DFT results

According to HSE, trigonal AgIn3La6Te14 [P3, #143] has a computed energy band gap of 0.9 eV.

According to r²SCAN, rhombohedral Al2C3Y2 [R-3m, #166] has a bulk modulus K of 144 GPa.

According to r²SCAN, tetragonal Ca4Pb3Tl [I4/mmm, #139] has a principal plasma energy ratio ħω_p,mid/ħω_p,max of 1, a solar absorptivity of a planar surface of 33 %, a visible light transmittance of a film 10 nm thick of 51 %, a negative of the ratio of the real to the imaginary part of the permittivity at 800 nm of 1.45, an optical reflectivity at a wavelength of 800 nm of 75 % and a reflectivity difference ΔR between polarisations at λ = 800 nm of 35 points.

According to HSE, tetragonal AlCuMg2Te4 [I-42m, #121] has a computed smallest valence-to-conduction band separation at the same k-point of 2.53 eV, a computed band-gap energy (incl. SOC) of 2.31 eV, a crystal density of 4.40 g cm⁻³ and a ΔE vs. competing phases of 19 meV/atom.